| formula | space group | case | functional | calculated band gap [eV] |
|---|---|---|---|---|
| Al2AuS3I | Cm | - | DD-RSH-CAM | 2.92 |
| Fe2V3Nb3 | Fmmm | Fmmm order with 50% unlike pairs | SCAN+rVV10 | 0.00 |